crystal & space group & case & theory & nearest-neighbour Co–N distance, charge state +1 [Å] & displacement of Co from the lattice site in charge state +1 [Å] & nearest-neighbour Co–N distance, charge state 0 [Å] & displacement of Co from the lattice site in charge state 0 [Å] & nearest-neighbour Co–N distance, charge state -1 [Å] & displacement of Co from the lattice site in charge state -1 [Å] \\
\hline
GaAl₇N₈ & #8 & Co substitutional on Ga, ordered phase of the alloy & HSE06 & 1.89 & 0.01 & 1.93 & 0.02 & 2.01 & 0.01 \\